Simulation summary

| Compound | Method | Remark | Valence offset (film less substrate) [eV] | Conduction offset (film less substrate) [eV] |
|---|---|---|---|---|
| Pmc21 ScAlN2(010) [wurtzite (10-10)] on I4/m Ba2CaWO6(112) | r²SCAN+rVV10 with HSE06 band edges | - | 2.38 | 2.34 |
| Pa-3 RuS2(100) on P21/m ZrSe3(001) | r²SCAN+rVV10 with HSE06 band edges | - | -0.0892 | 0.713 |
| trigonal CaMg<sub>2</sub>N<sub>2</sub> (0001) with a 4H SiC (0001)A overlayer | r²SCAN+rVV10 with HSE06 band edges | - | 0.810 | 0.645 |
| hexagonal ZnS (10-10) [4H polytype] with a trigonal SnS<sub>2</sub> (0001) overlayer | r²SCAN+rVV10 with HSE06 band edges | - | -0.984 | -2.14 |
| tetragonal Pr<sub>2</sub>O<sub>2</sub>Te (101) with a cubic HfO<sub>2</sub> (111) overlayer | r²SCAN+rVV10 with HSE06 band edges | 4f levels left out | -4.71 | -1.53 |
| TiO<sub>2</sub> (101) (P4<sub>2</sub>/mnm) with a tetragonal La<sub>2</sub>Pd<sub>2</sub>O<sub>5</sub> (110) overlayer | r²SCAN+rVV10 with HSE06 band edges | - | 1.03 | 0.518 |
| rhombohedral Sb<sub>2</sub>Te<sub>2</sub>Se (0001) with a hexagonal MoS<sub>2</sub> (0001) overlayer | r²SCAN+rVV10 with HSE06 band edges | - | -0.852 | 0.388 |
| cubic K<sub>2</sub>Pt (111) with a hexagonal MoTe<sub>2</sub> (0001) overlayer | r²SCAN+rVV10 with HSE06 band edges | - | -0.744 | -1.36 |
| monoclinic InTaO<sub>4</sub> (110) with a monoclinic Cu<sub>2</sub>GeS<sub>3</sub> (010) overlayer | r²SCAN+rVV10 with HSE06 band edges | - | 3.01 | -1.12 |
| cubic SrS (100) with a cubic AlP (110) overlayer | r²SCAN+rVV10 with HSE06 band edges | - | 0.343 | -0.808 |
| Fm-3m SrS(100) on P-4m2 Ga2AsP(100) [zincblende (110)] | r²SCAN+rVV10 with HSE06 band edges | - | -1.32 | 0.335 |
| P4/nmm PrOI(001) on P63/mmc SrCuAs(10-10) | r²SCAN+rVV10 with HSE06 band edges | 4f levels left out | -3.73 | 0.0671 |
| hexagonal GaN (0001)A with a cubic Ar (111) overlayer, fit 2 | r²SCAN+rVV10 with HSE06 band edges | - | -4.00 | 3.21 |
| cubic AgI (110) with an orthorhombic SrHfO<sub>3</sub> (001) overlayer | r²SCAN+rVV10 with HSE06 band edges | - | -1.69 | 1.78 |
| tetragonal Ca<sub>4</sub>Sb<sub>2</sub>O (001) with a tetragonal ZrSiO<sub>4</sub> (110) overlayer | r²SCAN+rVV10 with HSE06 band edges | - | -4.92 | 0.206 |
| SiO<sub>2</sub> (001) (P4<sub>1</sub>2<sub>1</sub>2) with a cubic In<sub>2</sub>O<sub>3</sub> (100) overlayer, fit 2 | r²SCAN+rVV10 with HSE06 band edges | - | 0.0431 | -4.91 |
| cubic PbS (100) with a cubic ScAuSn (100) overlayer | r²SCAN+rVV10 with HSE06 band edges | - | 0.816 | 0.528 |
| rhombohedral NaYS<sub>2</sub> (0001) with a trigonal Li<sub>2</sub>CeP<sub>2</sub> (0001) overlayer | r²SCAN+rVV10 with HSE06 band edges | - | 1.53 | -0.219 |
| tetragonal SnO<sub>2</sub> (110) with a tetragonal FeF<sub>2</sub> (110) overlayer | r²SCAN+rVV10 with HSE06 band edges | - | 1.57 | 2.43 |
| cubic BeS (110) with an orthorhombic PbZrO<sub>3</sub> (100) overlayer | r²SCAN+rVV10 with HSE06 band edges | - | 0.441 | -0.104 |
| cubic RbF (100) with an orthorhombic Sr<sub>2</sub>Si (001) overlayer | r²SCAN+rVV10 with HSE06 band edges | - | 7.01 | 0.0617 |
| cubic CuCl (110) with a cubic GaN (110) overlayer | r²SCAN+rVV10 with HSE06 band edges | - | -1.24 | -0.596 |
| cubic SrS (100) with a cubic SnF<sub>3</sub> (100) overlayer | r²SCAN+rVV10 with HSE06 band edges | - | -1.85 | -1.29 |
| tetragonal Si<sub>3</sub>Ge (110) [diamond structure (100)] with a trigonal CaZn<sub>2</sub>P<sub>2</sub> (10-11) overlayer | r²SCAN+rVV10 with HSE06 band edges | - | -0.207 | 0.465 |